DFT results

Formula & System & Method & Result \\
\hline
TaS2 & sheet, two layers, turned 180°, S over Ta & PBE+D3(BJ) & density of electronic states g(E) within roughly 0.2 eV on either side of the Fermi level 0.744 states/eV per atom; bilayer E_bind per unit area 0.506 J/m^2 \\
TiSe2 (titanium(IV) selenide) & 2D form & LDA & density of electronic states g(E) within roughly 0.2 eV on either side of the Fermi level 0.316 states/eV per atom \\
TaSe2 (tantalum(IV) selenide) & 2D form, two layers, turned 180°, Se over Ta & LDA & density of electronic states g(E) within roughly 0.2 eV on either side of the Fermi level 0.819 states/eV per atom \\